Computed values

| Compound | Case | Theory | Remark | Result |
|---|---|---|---|---|
| one Nb atom on free-standing monolayer 1H-MoS2 with O in place of both S atoms of one column | - | r²SCAN+rVV10 | this method missed its lab check | energy relative to the free atom (at the transition state for passing through) -1.21 eV; energy relative to bulk Nb (at the transition state for passing through) 5.55 eV; energy relative to an adatom on the pristine sheet (at the transition state for passing through) 1.45 eV |
| one Hf atom on free-standing monolayer 1T-HfSe2 with one Se vacancy in the upper face | - | rev-vdW-DF2 on r²SCAN+rVV10 geometries | the same calculation in r2SCAN+rVV10 missed its lab check; may not be converged | energy relative to the free atom (at the transition state for passing through) -3.28 eV; energy relative to an adatom on the pristine sheet (at the transition state for passing through) 1.40 eV |
| one C atom on free-standing pristine monolayer 1H-MoS2 | - | r²SCAN+rVV10 | r2SCAN+rVV10 missed the one such barrier measured; bonds of the sheet break open | energy relative to the free atom (at the transition state for passing through) -1.62 eV |
| one F atom on free-standing monolayer 1H-WS2 with two S vacancies, one in each face and as close as they can be | - | HSE06-D3(BJ) on r²SCAN+rVV10 geometries | r2SCAN+rVV10 missed the one such barrier measured; bonds of the sheet break open; partly strain, at r2SCAN+rVV10's lattice constant | energy relative to the free atom (at the transition state for passing through) -1.22 eV; energy relative to ½ F2 (at the transition state for passing through) -0.47 eV; energy relative to an adatom on the pristine sheet (at the transition state for passing through) -0.18 eV |
| one sulfur atom on free-standing monolayer hexagonal BN with a Stone–Wales defect | relaxed defect asymmetric between its two sides, one designated the upper | rev-vdW-DF2 on r²SCAN+rVV10 geometries | r2SCAN+rVV10 missed the one such barrier measured; bonds of the sheet break open; new bonds form within the sheet; leaves out a step that changes one of the sheet's bonds; the atom heals the defect; partly strain, at r2SCAN+rVV10's lattice constant | energy relative to the free atom (at the transition state for passing through) -1.82 eV; energy relative to an adatom on the pristine sheet (at the transition state for passing through) -0.84 eV |
| defect-free freestanding 1H-WSe2 monolayer with one F atom on it | - | rev-vdW-DF2 on r²SCAN+rVV10 geometries | r2SCAN+rVV10 missed the one such barrier measured; partly strain, at r2SCAN+rVV10's lattice constant | energy relative to the free atom (at the transition state for passing through) 1.07 eV; energy relative to ½ F2 (at the transition state for passing through) 2.25 eV |
| single Cd atom on free-standing graphene with a six-atom vacancy (one ring removed) whose 6 edge atoms are each terminated by one F | - | HSE06+rVV10 on r²SCAN+rVV10 geometries | the same calculation in r2SCAN+rVV10 missed its lab check | energy relative to the free atom (at the transition state for passing through) 2.96 eV; energy relative to an adatom on the pristine sheet (at the transition state for passing through) 3.14 eV |
| free-standing defect-free H-phase MoS2 monolayer with one Ti adatom, at 6% biaxial tensile strain | - | rev-vdW-DF2 on r²SCAN+rVV10 geometries | the same calculation in r2SCAN+rVV10 missed its lab check; may not be converged; the highest hop lies on one face, not in the crossing | energy relative to the free atom (at the transition state for passing through) -3.32 eV |
| Zr single atom + V_S(top) + V_S(bottom), nearest pair, in free-standing 1T-SnS2 monolayer | - | RPBE on r²SCAN+rVV10 geometries | the same calculation in r2SCAN+rVV10 missed its lab check | energy relative to the free atom (at the transition state for passing through) -5.53 eV; energy relative to an adatom on the pristine sheet (at the transition state for passing through) 0.44 eV |
| single Re atom on freestanding monolayer 1H-WSe2 with an O_Se substitutional defect in the upper face | - | HSE06+rVV10 on r²SCAN+rVV10 geometries | the same calculation in r2SCAN+rVV10 missed its lab check | energy relative to the free atom (at the transition state for passing through) -1.22 eV; energy relative to an adatom on the pristine sheet (at the transition state for passing through) -0.66 eV |
| one O atom on free-standing graphene with a six-atom hole (one ring) whose 6 rim atoms are replaced by O | - | RPBE-D3(0) on r²SCAN+rVV10 geometries | r2SCAN+rVV10 missed the one such barrier measured; the top is that of leaving the landing site, not of the opening itself; changing places with one of the sheet's atoms may be far easier; partly strain, at r2SCAN+rVV10's lattice constant | energy relative to the free atom (at the transition state for passing through) -0.20 eV; energy relative to ½ O2 (at the transition state for passing through) 2.69 eV; energy relative to an adatom on the pristine sheet (at the transition state for passing through) 1.62 eV |
| Re single atom + V_S(top) + V_S(bottom), nearest pair, in free-standing 1T-TiS2 monolayer | - | r²SCAN+rVV10 | this method missed its lab check; includes a lasting relaxation of the sheet; the empty opening is metastable | energy relative to the free atom (at the transition state for passing through) -3.94 eV; energy relative to bulk Re (at the transition state for passing through) 4.02 eV; energy relative to an adatom on the pristine sheet (at the transition state for passing through) 0.92 eV |
| one Sr atom on a substrate-free 1T-HfS2 single layer with an isolated S vacancy in the upper atomic plane of S | - | r²SCAN+rVV10 | this method missed its lab check; the path didn't fully converge | energy relative to the free atom (at the transition state for passing through) -0.06 eV; energy relative to bulk Sr (at the transition state for passing through) 1.91 eV; energy relative to an adatom on the pristine sheet (at the transition state for passing through) 3.61 eV |
| one S atom on free-standing monolayer 1H-MoS2 with O in place of one S of the upper face | - | HSE06-D3(BJ) on r²SCAN+rVV10 geometries | r2SCAN+rVV10 missed the one such barrier measured; bonds of the sheet break open; the guest pulls one of the sheet's atoms from its place; changing places with one of the sheet's atoms may be far easier; partly strain, at r2SCAN+rVV10's lattice constant | energy relative to the free atom (at the transition state for passing through) 3.21 eV; energy relative to an adatom on the pristine sheet (at the transition state for passing through) 5.29 eV |
| defect-free freestanding 1H-MoS2 monolayer with one P atom on it | - | rev-vdW-DF2 on r²SCAN+rVV10 geometries | r2SCAN+rVV10 missed the one such barrier measured; partly strain, at r2SCAN+rVV10's lattice constant | energy relative to the free atom (at the transition state for passing through) 2.07 eV |
| one selenium atom on free-standing monolayer hexagonal BN with a 21.8° tilt boundary made of pentagons and heptagons, with B–B bonds | relaxed defect asymmetric between its two sides, one designated the upper | HSE06-D3(BJ) on r²SCAN+rVV10 geometries | r2SCAN+rVV10 missed the one such barrier measured; bonds of the sheet break open; partly strain, at r2SCAN+rVV10's lattice constant | energy relative to the free atom (at the transition state for passing through) 3.19 eV; energy relative to an adatom on the pristine sheet (at the transition state for passing through) 3.67 eV |
| one Si atom on free-standing graphene with a single C vacancy whose 3 rim atoms are replaced by N | - | RPBE-D3(0) on r²SCAN+rVV10 geometries | r2SCAN+rVV10 missed the one such barrier measured; partly strain, at r2SCAN+rVV10's lattice constant | energy relative to the free atom (at the transition state for passing through) -2.26 eV; energy relative to an adatom on the pristine sheet (at the transition state for passing through) -1.83 eV |
| one N atom on free-standing 1H-MoS2 monolayer containing one O_S substitution in the upper S sublayer | - | r²SCAN+rVV10 | r2SCAN+rVV10 missed the one such barrier measured | energy relative to the free atom (at the transition state for passing through) 0.44 eV; energy relative to ½ N2 (at the transition state for passing through) 5.22 eV; energy relative to an adatom on the pristine sheet (at the transition state for passing through) 1.56 eV |
| one F atom on free-standing graphene with a six-atom hole (one ring) whose 6 rim atoms each carry one F | - | r²SCAN+rVV10 | r2SCAN+rVV10 missed the one such barrier measured; changing places with one of the sheet's atoms may be far easier; changing places with one of the sheet's atoms is probably far easier | energy relative to the free atom (at the transition state for passing through) 0.20 eV; energy relative to ½ F2 (at the transition state for passing through) 1.05 eV; energy relative to an adatom on the pristine sheet (at the transition state for passing through) 1.72 eV |